short-circuited RuO₂(100)/Pca2_1-Hf₀.₅Zr₀.₅O₂(001)/RuO₂(100) heterostructure with each electrode terminated by its O plane, 8 cation planes thick, ordered alloy, rutile RuO2 strained to fit the film, abrupt single-domain model, polarization counted from cubic fluorite, with 1/2 N added for each outermost cation at its top interface, polarized toward the top interface, at the interface that the polarization points toward | r2SCAN+rVV10 (remark: not checked against measurements; the film reconstructed here) | number of contacts from film Zr to electrode Ru, normalized by interface area 7.6 per nm² | shortest Zr(film)–Ru(electrode) distance 2.99 angstrom | average Zr(film)–Ru(electrode) contact distance 3.29 angstrom | number of contacts from film Hf to electrode Ru, normalized by interface area 7.6 per nm² | shortest Hf(film)–Ru(electrode) distance 3.06 angstrom | average Hf(film)–Ru(electrode) contact distance 3.41 angstrom